Relaxed structures from a DFT study of atomic O adsorbed on Rh(111) precovered with 3.0 PF3 per nm²

They can include metastable forms and reference structures, such as a clean host or a free molecule. Learned potentials proposed many of the starting structures, and made any amorphous part.

A slab (F9OP3Rh64), relaxed in rev-vdW-DF2 with the first 32 atoms held:
77
Lattice="10.7803 0 0 -5.3901 9.336 0 0 0 22.5" pbc="T T F"
Rh 0 1.556 6
Rh 2.695 1.556 6
Rh 5.39 1.556 6
Rh 8.085 1.556 6
Rh -1.347 3.89 6
Rh 1.347 3.89 6
Rh 4.043 3.89 6
Rh 6.738 3.89 6
Rh -2.695 6.224 6
Rh 0 6.224 6
Rh 2.695 6.224 6
Rh 5.39 6.224 6
Rh -4.043 8.558 6
Rh -1.348 8.558 6
Rh 1.348 8.558 6
Rh 4.043 8.558 6
Rh 1.347 0.778 8.2
Rh 4.043 0.778 8.2
Rh 6.738 0.778 8.2
Rh 9.433 0.778 8.2
Rh 0 3.112 8.2
Rh 2.695 3.112 8.2
Rh 5.39 3.112 8.2
Rh 8.085 3.112 8.2
Rh -1.347 5.446 8.2
Rh 1.347 5.446 8.2
Rh 4.043 5.446 8.2
Rh 6.738 5.446 8.2
Rh -2.695 7.78 8.2
Rh 0 7.78 8.2
Rh 2.695 7.78 8.2
Rh 5.39 7.78 8.2
Rh 1.342 6.998 10.331
Rh 0 0.001 10.368
Rh 5.384 0 10.373
Rh -1.352 2.342 10.375
Rh 1.343 2.342 10.351
Rh 4.035 2.343 10.38
Rh 6.734 2.34 10.357
Rh -2.699 4.673 10.38
Rh -0.001 4.669 10.399
Rh 2.688 4.673 10.391
Rh 5.386 4.669 10.376
Rh -1.344 7 10.367
Rh 4.034 6.997 10.367
Rh 6.734 7.005 10.386
Rh -2.702 9.334 10.367
Rh 2.696 9.333 10.375
Rh 5.397 1.545 12.528
Rh 8.06 1.549 12.528
Rh -0.009 1.557 12.519
Rh 2.686 1.56 12.519
Rh 1.34 3.848 12.524
Rh 6.727 3.891 12.527
Rh -2.693 6.227 12.529
Rh 5.374 6.229 12.525
Rh -1.38 8.587 12.518
Rh 4.051 8.581 12.515
Rh -0.027 6.241 12.598
Rh 2.707 6.235 12.603
Rh 1.336 8.597 12.615
Rh -1.358 3.892 12.707
Rh 4.04 3.891 12.703
Rh -4.051 8.559 12.707
O 1.345 7.017 13.814
P -1.409 3.823 14.846
P 4.027 3.889 14.844
P -4.063 8.575 14.844
F 1.978 0.45 15.618
F -0.897 2.532 15.595
F 4.681 2.688 15.627
F 2.647 3.917 15.607
F 7.994 3.975 15.601
F 4.731 5.064 15.623
F -3.346 7.41 15.628
F 5.344 8.539 15.615
F -0.593 4.886 15.671

A slab (F9OP3Rh64), relaxed in rev-vdW-DF2 with the first 32 atoms held:
77
Lattice="10.7803 0 0 -5.3901 9.336 0 0 0 22.5" pbc="T T F"
Rh 0 1.556 6
Rh 2.695 1.556 6
Rh 5.39 1.556 6
Rh 8.085 1.556 6
Rh -1.347 3.89 6
Rh 1.347 3.89 6
Rh 4.043 3.89 6
Rh 6.738 3.89 6
Rh -2.695 6.224 6
Rh 0 6.224 6
Rh 2.695 6.224 6
Rh 5.39 6.224 6
Rh -4.043 8.558 6
Rh -1.348 8.558 6
Rh 1.348 8.558 6
Rh 4.043 8.558 6
Rh 1.347 0.778 8.2
Rh 4.043 0.778 8.2
Rh 6.738 0.778 8.2
Rh 9.433 0.778 8.2
Rh 0 3.112 8.2
Rh 2.695 3.112 8.2
Rh 5.39 3.112 8.2
Rh 8.085 3.112 8.2
Rh -1.347 5.446 8.2
Rh 1.347 5.446 8.2
Rh 4.043 5.446 8.2
Rh 6.738 5.446 8.2
Rh -2.695 7.78 8.2
Rh 0 7.78 8.2
Rh 2.695 7.78 8.2
Rh 5.39 7.78 8.2
Rh 0.003 0.006 10.374
Rh 2.689 0 10.36
Rh 5.381 0.009 10.375
Rh 8.081 0.005 10.357
Rh -1.348 2.341 10.381
Rh 1.344 2.339 10.397
Rh 4.036 2.331 10.377
Rh 6.732 2.334 10.378
Rh -2.694 4.67 10.377
Rh -0.006 4.67 10.355
Rh 2.69 4.661 10.353
Rh 5.39 4.668 10.358
Rh -4.039 7.009 10.379
Rh -1.348 7.002 10.394
Rh 1.334 7.008 10.356
Rh 4.035 7.001 10.379
Rh 2.679 1.572 12.526
Rh 8.081 1.55 12.523
Rh -1.397 3.873 12.525
Rh 4.074 3.886 12.527
Rh 6.723 3.902 12.52
Rh 5.35 6.229 12.523
Rh 4.018 8.541 12.522
Rh -4.05 8.561 12.532
Rh -1.35 8.557 12.522
Rh 1.348 8.596 12.519
Rh 1.36 3.897 12.597
Rh -0.006 6.244 12.613
Rh 2.704 6.232 12.607
Rh -0.007 1.561 12.699
Rh 5.378 1.557 12.711
Rh -2.702 6.228 12.695
O 1.342 5.465 13.843
P -0.055 1.495 14.84
P 5.367 1.558 14.848
P -2.721 6.219 14.837
F 0.649 0.299 15.594
F 6.016 0.351 15.626
F 9.339 1.434 15.592
F 3.993 1.598 15.621
F 6.086 2.727 15.626
F -2.035 5.027 15.608
F 6.686 6.214 15.611
F -2.039 7.406 15.619
F 0.583 2.673 15.664

A slab (F9OP3Rh64), relaxed in rev-vdW-DF2 with the first 32 atoms held:
77
Lattice="10.7803 0 0 -5.3901 9.336 0 0 0 22.5" pbc="T T F"
Rh 0 1.556 6
Rh 2.695 1.556 6
Rh 5.39 1.556 6
Rh 8.085 1.556 6
Rh -1.347 3.89 6
Rh 1.347 3.89 6
Rh 4.043 3.89 6
Rh 6.738 3.89 6
Rh -2.695 6.224 6
Rh 0 6.224 6
Rh 2.695 6.224 6
Rh 5.39 6.224 6
Rh -4.043 8.558 6
Rh -1.348 8.558 6
Rh 1.348 8.558 6
Rh 4.043 8.558 6
Rh 1.347 0.778 8.2
Rh 4.043 0.778 8.2
Rh 6.738 0.778 8.2
Rh 9.433 0.778 8.2
Rh 0 3.112 8.2
Rh 2.695 3.112 8.2
Rh 5.39 3.112 8.2
Rh 8.085 3.112 8.2
Rh -1.347 5.446 8.2
Rh 1.347 5.446 8.2
Rh 4.043 5.446 8.2
Rh 6.738 5.446 8.2
Rh -2.695 7.78 8.2
Rh 0 7.78 8.2
Rh 2.695 7.78 8.2
Rh 5.39 7.78 8.2
Rh 2.691 4.666 10.331
Rh -0.001 0.012 10.373
Rh 2.698 0.006 10.367
Rh 5.379 0.005 10.383
Rh 8.075 0.01 10.363
Rh -1.345 2.334 10.375
Rh 1.345 2.334 10.393
Rh 4.034 2.344 10.369
Rh 6.737 2.344 10.378
Rh -0.002 4.669 10.373
Rh 5.388 4.663 10.387
Rh 8.082 4.664 10.38
Rh -1.35 7.009 10.365
Rh 1.347 6.999 10.368
Rh 4.041 6.995 10.376
Rh 6.731 7.006 10.351
Rh 2.7 1.534 12.519
Rh 8.069 1.546 12.531
Rh 5.382 1.571 12.523
Rh -1.343 3.906 12.528
Rh -2.705 6.236 12.514
Rh -0.039 6.241 12.514
Rh 5.41 6.265 12.521
Rh 4.019 8.55 12.521
Rh -4.058 8.556 12.518
Rh 1.361 8.559 12.53
Rh 1.321 3.909 12.598
Rh 4.037 3.877 12.597
Rh 2.684 6.266 12.619
Rh -0.013 1.562 12.702
Rh 6.733 3.9 12.707
Rh -1.351 8.563 12.712
O 2.693 4.687 13.814
P 0.025 1.534 14.842
P 6.747 3.979 14.849
P -1.359 8.514 14.849
F 10.294 0.262 15.619
F 1.404 1.703 15.589
F 5.512 4.588 15.611
F 7.875 4.794 15.591
F -0.439 7.482 15.607
F -2.701 8.205 15.618
F 4.448 0.468 15.652
F -0.785 2.618 15.651
F 6.869 2.638 15.667

A slab (F9OP3Rh64), relaxed in rev-vdW-DF2 with the first 32 atoms held:
77
Lattice="10.7803 0 0 -5.3901 9.336 0 0 0 22.5" pbc="T T F"
Rh 0 1.556 6
Rh 2.695 1.556 6
Rh 5.39 1.556 6
Rh 8.085 1.556 6
Rh -1.347 3.89 6
Rh 1.347 3.89 6
Rh 4.043 3.89 6
Rh 6.738 3.89 6
Rh -2.695 6.224 6
Rh 0 6.224 6
Rh 2.695 6.224 6
Rh 5.39 6.224 6
Rh -4.043 8.558 6
Rh -1.348 8.558 6
Rh 1.348 8.558 6
Rh 4.043 8.558 6
Rh 1.347 0.778 8.2
Rh 4.043 0.778 8.2
Rh 6.738 0.778 8.2
Rh 9.433 0.778 8.2
Rh 0 3.112 8.2
Rh 2.695 3.112 8.2
Rh 5.39 3.112 8.2
Rh 8.085 3.112 8.2
Rh -1.347 5.446 8.2
Rh 1.347 5.446 8.2
Rh 4.043 5.446 8.2
Rh 6.738 5.446 8.2
Rh -2.695 7.78 8.2
Rh 0 7.78 8.2
Rh 2.695 7.78 8.2
Rh 5.39 7.78 8.2
Rh -0.001 0.009 10.377
Rh 2.699 0.003 10.375
Rh 5.383 0.003 10.398
Rh 8.075 0 10.359
Rh -1.345 2.332 10.374
Rh 1.342 2.33 10.376
Rh 4.031 2.338 10.357
Rh 6.735 2.333 10.354
Rh 0 4.675 10.363
Rh 2.695 4.669 10.393
Rh 5.381 4.67 10.354
Rh 8.077 4.663 10.377
Rh -1.342 7.009 10.37
Rh 1.345 7.001 10.378
Rh 4.032 7.004 10.373
Rh 6.727 7.009 10.362
Rh 8.105 1.536 12.527
Rh 2.654 1.551 12.524
Rh -1.38 3.908 12.523
Rh 1.348 3.894 12.519
Rh -2.717 6.208 12.517
Rh -0.017 6.209 12.531
Rh 5.395 6.275 12.519
Rh -4.051 8.549 12.522
Rh 1.338 8.589 12.526
Rh 4.028 8.563 12.518
Rh 5.402 1.568 12.593
Rh 4.023 3.887 12.613
Rh 6.75 3.903 12.612
Rh -0.012 1.569 12.711
Rh 2.689 6.229 12.698
Rh -1.355 8.564 12.7
O 5.387 3.135 13.842
P -0.031 1.606 14.849
P 2.73 6.266 14.841
P -1.422 8.461 14.839
F 10.317 0.312 15.64
F 1.308 1.9 15.628
F -0.948 2.639 15.608
F 1.888 5.204 15.645
F 4.102 6.071 15.59
F -0.781 7.223 15.579
F 2.248 7.555 15.612
F -2.814 8.446 15.583
F 4.651 0.261 15.687

A slab (F9OP3Rh64), relaxed in rev-vdW-DF2 with the first 32 atoms held:
77
Lattice="10.7803 0 0 -5.3901 9.336 0 0 0 22.5" pbc="T T F"
Rh 0 1.556 6
Rh 2.695 1.556 6
Rh 5.39 1.556 6
Rh 8.085 1.556 6
Rh -1.347 3.89 6
Rh 1.347 3.89 6
Rh 4.043 3.89 6
Rh 6.738 3.89 6
Rh -2.695 6.224 6
Rh 0 6.224 6
Rh 2.695 6.224 6
Rh 5.39 6.224 6
Rh -4.043 8.558 6
Rh -1.348 8.558 6
Rh 1.348 8.558 6
Rh 4.043 8.558 6
Rh 1.347 0.778 8.2
Rh 4.043 0.778 8.2
Rh 6.738 0.778 8.2
Rh 9.433 0.778 8.2
Rh 0 3.112 8.2
Rh 2.695 3.112 8.2
Rh 5.39 3.112 8.2
Rh 8.085 3.112 8.2
Rh -1.347 5.446 8.2
Rh 1.347 5.446 8.2
Rh 4.043 5.446 8.2
Rh 6.738 5.446 8.2
Rh -2.695 7.78 8.2
Rh 0 7.78 8.2
Rh 2.695 7.78 8.2
Rh 5.39 7.78 8.2
Rh 1.342 7.008 10.328
Rh 1.343 2.33 10.351
Rh 4.047 2.334 10.363
Rh 6.735 2.336 10.377
Rh 9.417 2.337 10.358
Rh -0.008 4.683 10.376
Rh 2.698 4.681 10.365
Rh 5.39 4.674 10.374
Rh 8.073 4.672 10.377
Rh -1.346 7.012 10.389
Rh 4.037 7.01 10.383
Rh 6.733 7.002 10.363
Rh -2.699 9.331 10.366
Rh -0.001 9.33 10.389
Rh 2.688 9.328 10.395
Rh 5.384 9.331 10.366
Rh -0.006 1.58 12.516
Rh 2.675 1.584 12.518
Rh 5.381 1.564 12.524
Rh 8.071 1.564 12.528
Rh -1.338 3.902 12.524
Rh 1.344 3.855 12.512
Rh 4.017 3.901 12.531
Rh -2.704 6.224 12.526
Rh 5.38 6.227 12.532
Rh -4.052 8.563 12.52
Rh -0.033 6.204 12.604
Rh 2.712 6.201 12.591
Rh 1.338 8.583 12.594
Rh 6.73 3.894 12.707
Rh -1.395 8.592 12.71
Rh 4.073 8.585 12.706
O 1.345 6.982 13.793
P 6.723 3.893 14.845
P -1.523 8.689 14.847
P 4.156 8.681 14.846
F 3.086 0.536 15.539
F 8.645 0.392 15.608
F 5.962 2.749 15.62
F 8.091 3.807 15.625
F 6.112 5.122 15.622
F -2.195 7.497 15.632
F 5.52 9.01 15.568
F 3.772 7.409 15.686
F -0.2 8.788 15.69
